Simulation summary

| Compound | Symmetry | Case | Method | Result |
|---|---|---|---|---|
| trigonal BaSi2 | P-3m1 | W substituting for Ba, 1 in 9 | r²SCAN | average DOS within approximately ±0.4 eV of the Fermi level 0.444 states/eV per atom |
| AgCu2(110) slab | I4/mmm, tetragonal | slab thickness = 7.7 Å | vdW-DF-C09 | surface energy 1.81 J/m2 |
| Ca2NH | R-3m | (11-20) surface, 7.1 Å film | GW (G0W0@r²SCAN) | computed Eg^dir 2.483 eV |
| CaRhCu4 | F-43m, cubic | neutral missing copper atom (v_Cu), supercell of 24 atoms | r²SCAN | average DOS within approximately ±0.4 eV of the Fermi level 0.399 states/eV per atom |